formula, case, functional, result
intermediate in the aqueous cleavage of the Si-O bond of Si(OSiH3)(CH3)2-OSiH3 (a cluster model of a low-k organosilicate) by H3PO4 with H3O⁺, "3 further explicit waters, etchant at 1 mol/L, its parts already together, associative path; at this point: adduct", B3LYP-D4/C-PCM, Si-O distance (bond to the leaving group) 2.078 Å
intermediate in the aqueous cleavage of the Si-O bond of Si(OH)3-OPO(OH)2 (a cluster model of phosphosilicate glass) by F⁻ with NH4⁺, "3 further explicit waters, etchant at 1 mol/L, its parts already together, associative path; at this point: adduct", B3LYP-D4/C-PCM, Si-O distance (bond to the leaving group) 1.787 Å; Si-F distance (new bond) 1.720 Å; angle between the new bond and the bond to the leaving group 179 degrees
first transition state (TS1) for OH⁻ attack on Si(OH)F2-OSiH3 (a cluster representing SiO2) leading to Si–O bond rupture in water, "2 further explicit waters, etchant at 1 mol/L, associative path; at this point: Si-O forms and 2 H transfers", B3LYP-D4/C-PCM, Si-O distance (bond to the leaving group) 1.630 Å; magnitude of the imaginary frequency 193 cm-1; Si-O distance (forming bond) 2.212 Å; angle between the forming bond and the bond to the leaving group 84 degrees
third intermediate in the aqueous cleavage of the Si-O bond of Si(NH2)3-OSiH3 (a cluster model of silicon oxynitride) by HF with H3PO4, "3 further explicit waters, etchant at 1 mol/L, its parts already together, associative path; at this point: adduct", B3LYP-D4/C-PCM, Si-O distance (bond to the leaving group) 1.612 Å; Si-F distance (new bond) 1.620 Å; angle between the new bond and the bond to the leaving group 122 degrees
the product complex of the gas-phase ligand exchange Rh(C2H4)2(acac) + Si2H6 → RhH(C2H4)2 + CH3C(O)CHC(CH3)OSiH2SiH3, singlet; acac: acetylacetonate, ωB97X-D3(BJ), Si-O distance (bond that the reaction forms) 1.76 Å; Si-O Mayer bond order (bond that the reaction forms) 1.60